Calculated properties

LDA run on MnAu (Pm-3m) (remark: not the ground state) finished: density = 13.89 g/cm³, mean distance to the nearest neighbour = 2.694 Å, lattice constant a = 3.111 Å, mean distance from the Au site to its 8 nearest neighbours = 2.694 Å [measured: a = 3.255 Å (β, CsCl type)]
PBEsol run on CaAl2ZrO6 (P4/mmm) finished: mean electron effective mass = 0.59 electron masses
MS2 run on PbSc2NbO6 (R32) (remark: doubtful: it includes the strain energy of another functional's geometry) finished: formation energy = -2.61 eV per atom
PBE run on ScAgTe2 (R3m) finished: calculated smallest direct gap = 0.876 eV
PBE+U run on Na2MnGeO4 (Pc) finished: volume = 14.5 Å³ per atom
PET-OMAD-S (machine-learned potential) run on NaSb2 (Fd-3m) finished: longitudinal speed of sound in a polycrystal = 3.279 km/s, transverse speed of sound in a polycrystal = 1.518 km/s, elastic Debye temperature = 165.3 K
r2SCAN+D3(BJ) run on 2H delafossite CuInO2, +1.2% biaxial strain in the (0001) plane finished: lowest optical phonon at the zone centre (negative if imaginary) = 35.21 cm⁻¹
PBE run on TlAlO2 (Fd-3m), on the lattice of KAlO2 finished: mean distance to the nearest neighbour = 2.148 Å, mean distance from the Tl site to its 20 nearest neighbours = 3.407 Å